Calculated properties

LAK on r²SCAN geometries gives an O atom (bonded to 1 In, 1 Ga and 1 Zn; 3.75 Å from the defect) at interstitial H (charge -1; as H on metal; nearest metals Ga at 1.7 Å, Zn at 1.7 Å, Zn at 3.4 Å, In at 3.6 Å and Zn at 3.6 Å) in amorphous InGaZnO4 of low density (4.75 g/cm³) (remark: such values missed their lab check; a learned potential made the glass; usually not the lowest form at this charge) an electric quadrupole coupling constant C_Q of the O-17 nucleus of 4.50 MHz.